Calculated properties

r2SCAN+rVV10 predicts that amorphous Ga₁₂Ge₄₆Sb₁₁Se₃₁ (at.%) (remark: a learned potential made the glass; this method failed its lab check; its conductivities tend to be low) has a κAF at 600 K of 0.234 W/mK.

r2SCAN+rVV10 predicts that amorphous As33Ga12Se55 (remark: a learned potential made the glass; this method failed its lab check; its conductivities tend to be low) has a κAF at 600 K of 0.166 W/mK.

r2SCAN+rVV10 gives amorphous (ZnO)₀.₄₅₄(SiO₂)₀.₃₀₉(WO₃)₀.₂₀₆(In₂O₃)₀.₀₃₁ (remark: a learned potential made the glass; this method failed its lab check; its conductivities tend to be low) a κAF at 600 K of 0.659 W/mK.

r2SCAN+rVV10 gives amorphous Hf40Si34Al26 oxide (remark: a learned potential made the glass; this method failed its lab check; its conductivities tend to be low) a κAF at 100 K of 0.347 W/mK, a κAF at 150 K of 0.486 W/mK, a κAF at 200 K of 0.590 W/mK, a κAF at 250 K of 0.667 W/mK, a κAF at 400 K of 0.802 W/mK and a κAF at 500 K of 0.849 W/mK.

r2SCAN+rVV10 gives amorphous (SiO₂)₀.₇₈₉(Al₂O₃)₀.₀₈₁(SrO)₀.₁₃ (remark: a learned potential made the glass; this method failed its lab check; its conductivities tend to be low) a κAF at 100 K of 0.438 W/mK, a κAF at 150 K of 0.610 W/mK, a κAF at 200 K of 0.732 W/mK, a κAF at 250 K of 0.820 W/mK, a κAF at 400 K of 0.978 W/mK and a κAF at 500 K of 1.04 W/mK.

r2SCAN+rVV10 gives amorphous Ge₄₄Sb₂₀S₃₆ (at.%) (remark: a learned potential made the glass; this method failed its lab check; its conductivities tend to be low) a κAF at 100 K of 0.181 W/mK, a κAF at 150 K of 0.197 W/mK, a κAF at 200 K of 0.204 W/mK, a κAF at 250 K of 0.208 W/mK, a κAF at 400 K of 0.212 W/mK and a κAF at 500 K of 0.213 W/mK.

r2SCAN+rVV10 predicts that amorphous Ga₁₃Ge₇Sb₅₀S₃₀ (at.%) (remark: a learned potential made the glass; the alloy has partly unmixed; this method failed its lab check; its conductivities tend to be low) has a κAF at 600 K of 0.178 W/mK.

r2SCAN+rVV10 predicts that amorphous Si51Li33B16 oxide (remark: a learned potential made the glass; this method failed its lab check; its conductivities tend to be low) has a κAF at 600 K of 1.07 W/mK.

r2SCAN+rVV10 predicts that amorphous (SiO₂)₀.₈₃(ZnO)₀.₁₇ (remark: a learned potential made the glass; the cells have voids; this method failed its lab check; its conductivities tend to be low) has a κAF at 100 K of 0.422 W/mK, a κAF at 150 K of 0.574 W/mK, a κAF at 200 K of 0.680 W/mK, a κAF at 250 K of 0.757 W/mK, a κAF at 400 K of 0.895 W/mK and a κAF at 500 K of 0.947 W/mK.

r2SCAN+rVV10 predicts that amorphous (ZnO)₀.₃₈₉(MgO)₀.₂₉₂(SnO₂)₀.₂₃₈(In₂O₃)₀.₀₈₁ (remark: a learned potential made the glass; this method failed its lab check; its conductivities tend to be low) has a κAF at 100 K of 0.438 W/mK, a κAF at 150 K of 0.592 W/mK, a κAF at 200 K of 0.699 W/mK, a κAF at 250 K of 0.773 W/mK, a κAF at 400 K of 0.885 W/mK and a κAF at 500 K of 0.918 W/mK.

r2SCAN+rVV10 predicts that amorphous C₇₅H₁₅B₁₀ (2.943 g/cm3) (remark: a learned potential made the glass; the glass is under strong stress; this method failed its lab check; its conductivities tend to be low) has a κAF at 100 K of 0.460 W/mK, a κAF at 150 K of 0.898 W/mK, a κAF at 200 K of 1.35 W/mK, a κAF at 250 K of 1.77 W/mK, a κAF at 400 K of 2.67 W/mK and a κAF at 500 K of 3.04 W/mK.

r2SCAN+rVV10 gives amorphous Ti65Bi20Pb15 oxide (remark: a learned potential made the glass; this method failed its lab check; its conductivities tend to be low) a κAF at 600 K of 0.893 W/mK.

r2SCAN+rVV10 predicts that amorphous Si₂₃Te₅₁Se₂₆ (at.%) (remark: a learned potential made the glass; this method failed its lab check; its conductivities tend to be low) has a κAF at 100 K of 0.105 W/mK, a κAF at 150 K of 0.110 W/mK, a κAF at 200 K of 0.112 W/mK, a κAF at 250 K of 0.114 W/mK, a κAF at 400 K of 0.116 W/mK and a κAF at 500 K of 0.116 W/mK.

r2SCAN+rVV10 predicts that amorphous (Al₂O₃)₀.₄₃₉(HfO₂)₀.₅₆₁ (remark: a learned potential made the glass; this method failed its lab check; its conductivities tend to be low) has a κAF at 100 K of 0.385 W/mK, a κAF at 150 K of 0.588 W/mK, a κAF at 200 K of 0.750 W/mK, a κAF at 250 K of 0.873 W/mK, a κAF at 400 K of 1.08 W/mK and a κAF at 500 K of 1.15 W/mK.

r2SCAN+rVV10 predicts that amorphous (HfO₂)₀.₇₀₅(TiO₂)₀.₂₄₂(Nb₂O₅)₀.₀₅₃ (remark: a learned potential made the glass; this method failed its lab check; its conductivities tend to be low) has a κAF at 100 K of 0.403 W/mK, a κAF at 150 K of 0.565 W/mK, a κAF at 200 K of 0.691 W/mK, a κAF at 250 K of 0.784 W/mK, a κAF at 400 K of 0.938 W/mK and a κAF at 500 K of 0.987 W/mK.

r2SCAN+rVV10 gives amorphous (SnO₂)₀.₆₁₁(In₂O₃)₀.₁₄₆(Ga₂O₃)₀.₁₂₅(Al₂O₃)₀.₁₁₈ (remark: a learned potential made the glass; this method failed its lab check; its conductivities tend to be low) a κAF at 600 K of 0.912 W/mK.

r2SCAN+rVV10 gives amorphous As₂₄Te₇₆ (at.%) (remark: a learned potential made the glass; this method failed its lab check; its conductivities tend to be low) a κAF at 600 K of 0.133 W/mK.

r2SCAN+rVV10 gives amorphous SiO₂–GeO₂ (87 mol% SiO₂, 13 mol% GeO₂) (remark: a learned potential made the glass; the cells have voids; this method failed its lab check; its conductivities tend to be low) a κAF at 100 K of 0.450 W/mK, a κAF at 150 K of 0.611 W/mK, a κAF at 200 K of 0.719 W/mK, a κAF at 250 K of 0.796 W/mK, a κAF at 400 K of 0.933 W/mK and a κAF at 500 K of 0.983 W/mK.

r2SCAN+rVV10 predicts that amorphous (Ta₂O₅)₀.₅₉(La₂O₃)₀.₄₁ (remark: a learned potential made the glass; this method failed its lab check; its conductivities tend to be low) has a κAF at 100 K of 0.365 W/mK, a κAF at 150 K of 0.482 W/mK, a κAF at 200 K of 0.569 W/mK, a κAF at 250 K of 0.632 W/mK, a κAF at 400 K of 0.735 W/mK and a κAF at 500 K of 0.767 W/mK.

r2SCAN+rVV10 gives amorphous (Ta₂O₅)₀.₂₆₆(HfO₂)₀.₃₈(SrO)₀.₁₉(ZrO₂)₀.₁₆₅ (remark: a learned potential made the glass; this method failed its lab check; its conductivities tend to be low) a κAF at 100 K of 0.368 W/mK, a κAF at 150 K of 0.494 W/mK, a κAF at 200 K of 0.589 W/mK, a κAF at 250 K of 0.659 W/mK, a κAF at 400 K of 0.774 W/mK and a κAF at 500 K of 0.811 W/mK.

r2SCAN+rVV10 predicts that amorphous (SiO₂)₀.₆₁(Al₂O₃)₀.₂₂(TiO₂)₀.₁₇₁ (remark: a learned potential made the glass; this method failed its lab check; its conductivities tend to be low) has a κAF at 600 K of 1.21 W/mK.

r2SCAN+rVV10 predicts that amorphous Si₅₅C₃₅H₁₀ (2.130 g/cm3) (remark: a learned potential made the glass; this method failed its lab check; its conductivities tend to be low) has a κAF at 100 K of 0.332 W/mK, a κAF at 150 K of 0.487 W/mK, a κAF at 200 K of 0.590 W/mK, a κAF at 250 K of 0.658 W/mK, a κAF at 400 K of 0.762 W/mK and a κAF at 500 K of 0.793 W/mK.

r2SCAN+rVV10 gives amorphous Si77Mg23 oxynitride with 32% N (remark: a learned potential made the glass; this method failed its lab check; its conductivities tend to be low) a κAF at 600 K of 1.34 W/mK.

r2SCAN+rVV10 predicts that amorphous Zr83Hf17 oxide (remark: a learned potential made the glass; this method failed its lab check; its conductivities tend to be low) has a κAF at 100 K of 0.453 W/mK, a κAF at 150 K of 0.651 W/mK, a κAF at 200 K of 0.793 W/mK, a κAF at 250 K of 0.894 W/mK, a κAF at 400 K of 1.05 W/mK and a κAF at 500 K of 1.10 W/mK.

r2SCAN+rVV10 gives amorphous Zn65Ge25W10 oxide (remark: a learned potential made the glass; this method failed its lab check; its conductivities tend to be low) a κAF at 100 K of 0.402 W/mK, a κAF at 150 K of 0.506 W/mK, a κAF at 200 K of 0.571 W/mK, a κAF at 250 K of 0.615 W/mK, a κAF at 400 K of 0.684 W/mK and a κAF at 500 K of 0.706 W/mK.

r2SCAN+rVV10 predicts that amorphous La60Hf40 oxide (remark: a learned potential made the glass; this method failed its lab check; its conductivities tend to be low) has a κAF at 600 K of 0.835 W/mK.

r2SCAN+rVV10 gives amorphous Ge5Te62Se33 (remark: a learned potential made the glass; this method failed its lab check; its conductivities tend to be low) a κAF at 100 K of 0.128 W/mK, a κAF at 150 K of 0.133 W/mK, a κAF at 200 K of 0.134 W/mK, a κAF at 250 K of 0.135 W/mK, a κAF at 400 K of 0.136 W/mK and a κAF at 500 K of 0.136 W/mK.

r2SCAN+rVV10 gives amorphous Nb78Ta15Ti7 oxide (remark: a learned potential made the glass; this method failed its lab check; its conductivities tend to be low) a κAF at 100 K of 0.387 W/mK, a κAF at 150 K of 0.527 W/mK, a κAF at 200 K of 0.624 W/mK, a κAF at 250 K of 0.693 W/mK, a κAF at 400 K of 0.809 W/mK and a κAF at 500 K of 0.847 W/mK.

r2SCAN+rVV10 predicts that amorphous Bi65Ta22W13 oxide (remark: a learned potential made the glass; this method failed its lab check; its conductivities tend to be low) has a κAF at 100 K of 0.282 W/mK, a κAF at 150 K of 0.370 W/mK, a κAF at 200 K of 0.434 W/mK, a κAF at 250 K of 0.479 W/mK, a κAF at 400 K of 0.552 W/mK and a κAF at 500 K of 0.575 W/mK.

r2SCAN+rVV10 gives amorphous Ge₁₆Te₅₀S₃₄ (at.%) (remark: a learned potential made the glass; the alloy has partly unmixed; this method failed its lab check; its conductivities tend to be low) a κAF at 100 K of 0.118 W/mK, a κAF at 150 K of 0.126 W/mK, a κAF at 200 K of 0.129 W/mK, a κAF at 250 K of 0.131 W/mK, a κAF at 400 K of 0.133 W/mK and a κAF at 500 K of 0.134 W/mK.

r2SCAN+rVV10 gives amorphous Ge16Se50Te34 (remark: a learned potential made the glass; this method failed its lab check; its conductivities tend to be low) a κAF at 600 K of 0.130 W/mK.

r2SCAN+rVV10 predicts that amorphous (HfO₂)₀.₅₆₈(SiO₂)₀.₃₇₉(Al₂O₃)₀.₀₅₃ (remark: a learned potential made the glass; this method failed its lab check; its conductivities tend to be low) has a κAF at 600 K of 0.813 W/mK.